Computed values

We ran PBEsol on ZnCoSr2O2Se2 (P3m1) (-1.5% axial strain along [11-20] at fixed cross-section) (remark: not the ground state; doubtful: the k-mesh, or the interpolation on it, may be too coarse; without LO-TO splitting) and found that its maximum zone-center phonon frequency (no LO-TO splitting) is 624 1/cm. When Ga2CrO4 (P-3m1) is calculated with rVV10 (remark: without LO-TO splitting), the maximum zone-center phonon frequency (no LO-TO splitting) is 542 1/cm. When Pt2Zr (Immm) (cell parameters taken from NbPt2) is calculated with HSE06 (remark: without LO-TO splitting), the maximum zone-center phonon frequency (no LO-TO splitting) is 212 1/cm. When Ru2TbB2 (I4/mmm) is calculated with MACE-MPA-0 (machine-learned potential) (remark: without LO-TO splitting), the maximum zone-center phonon frequency (no LO-TO splitting) is 582 1/cm. We ran PBEsol on AgKH3 (I4/mmm) (remark: without LO-TO splitting) and found that its maximum zone-center phonon frequency (no LO-TO splitting) is 1365 1/cm. When Ca2La4SrBaO10 (I422) is calculated with r2SCAN (remark: without LO-TO splitting), the maximum zone-center phonon frequency (no LO-TO splitting) is 616 1/cm. When VCo3Se4 (P-43m) is calculated with HSE06 (remark: without LO-TO splitting), the maximum zone-center phonon frequency (no LO-TO splitting) is 364 1/cm. We ran PBEsol on cubic AlPt3 ((110)-plane biaxial strain: -0.8%) (remark: without LO-TO splitting) and found that its maximum zone-center phonon frequency (no LO-TO splitting) is 231 1/cm.